First-principles data

Compound	System	Theory	Position of the slab's highest filled level prior to reaction, with the vacuum level set to zero [eV]	E_LUMO (slab, before reaction, vs. vacuum) [eV]	Change Δp in the outward component of the cell's electric dipole moment from the starting surface to the activated complex [e Å]
hydroxylated (101) face of α-cristobalite (SiO2) bearing 4.9 Q³ silanols per nm²	etch step (*O)3Si(CH3) + CF3(g) → (*O)3Si(CH2•) + CHF3(g) (CF3• taking H), periodic slab with a lateral area of 1.63 nm²	r2SCAN+rVV10	-7.98	-1.35	-0.12